DFT results

CIN (space group P4/nmm) was studied in OFR2, where its calculated minimum direct band gap equals 4.471 eV.

corundum-type Mg4Ta2O9 (space group P-3c1) (under 12 GPa pressure) was studied in TPSSh, where its calculated minimum direct band gap equals 5.384 eV.

K2ScTlBr6 (space group R3) (lattice parameters set to K2ScTlCl6 values) was studied in hybrid DFT (HSE06), where its calculated minimum direct band gap equals 4.025 eV.

Within vdW-DF-cx, Ga4Te2SeS (space group Pm) (+1% uniaxial strain along [010]) is found to have a calculated minimum direct band gap of 0.396 eV.

Within vdW-DF-C09, Cu2HgSc2S5 (space group Cm) is found to have a calculated minimum direct band gap of 1.133 eV.

Within GW (G₀W₀@r2SCAN), BaMg2Si2O7 (space group C2/c) (uniaxial [100] strain of +2%, laterally clamped) is found to have a calculated minimum direct band gap of 7.254 eV.

Within B1WC, LiZn2GaS4 (space group I-42m) ((100) biaxial strain, ε∥ = -2.4%, ε⊥ = 0) is found to have a calculated minimum direct band gap of 3.747 eV.

Within HSE06+D3, thiourea (CH4N2S) (space group Pnma) is found to have a calculated minimum direct band gap of 4.669 eV.